First-principles data

At the HSE06 level, B on Si's site next to a vacancy of O in α-quartz SiO2 in P3221 (net spin 0 μB at charge +1 and 1 μB at charge 0, in a metastable form at charge 0) (remark: one vibration describes it poorly; from an extrapolated curve; such values missed their lab check) shows a Huang Rhys factor (charge 0, from the geometry of charge +1) of 170.
At the HISS level, a Hf-site vacancy (V_Hf) in ferroelectric orthorhombic HfO2 (total spin moment of 0 μB in the 0 charge state and 1 μB in the -1 charge state) (remark: the same atoms are lower as another defect; a lower electronic state was found; one vibration describes it poorly; such values missed their lab check) shows a Huang Rhys factor (charge 0, from the geometry of charge -1) of 34, an effective phonon energy (charge 0, along the 0/-1 configuration coordinate) of 92 meV, a Huang Rhys factor (charge -1, from the geometry of charge 0) of 130 and an effective phonon energy (charge -1, along the 0/-1 configuration coordinate) of 33 meV.